Computed values

Within r2SCAN+rVV10, Cs₂TlAsI₆ (R-3, #148) is found to have a magnetic moment of 0.00 μB/atom.

GeBr₂ (R-3m, #166) was studied in r2SCAN+D4, where its magnetic moment equals 0.00 μB/atom.

LiBaP (P63/mmc) was studied in HSE06, where its calculated least direct gap equals 1.69 eV.

CsBiCl2F2 (Cmcm) was studied in r2SCAN+rVV10 (remark: without LO-TO splitting), where its highest zone-center phonon equals 551 cm-1.

chalcostibite CuSbS₂ (Pnma, #62) was studied in HSE06, where its calculated band gap equals 1.62 eV. As measured, it has a band gap of 1.5 eV (approximate).

Within HSE06, K₂SnI₂F₂ (I4/mmm, #139) is found to have a calculated least direct gap of 2.95 eV.

W₂XeS₄ (P-6m2, #187) was studied in r2SCAN+rVV10, where its holes' distance to the next band at their edge equals 1.17 eV, its electrons' least distance to the next band, among the states near their edge equals 0.21 eV and its least vertical distance from the holes' band to the next, near its edge equals 0.88 eV.

yttrium aluminum bromide (Y₃AlBr₃) (Pm-3m, #221) was studied in r2SCAN, where its volume equals 28.4 Å³/atom.